Calculated properties

SevenNet-0 (machine-learned potential) gives Hf$_4$Sb$_2$AsP (space group P$\bar{3}$m1) a V/N of 21 Å3/atom.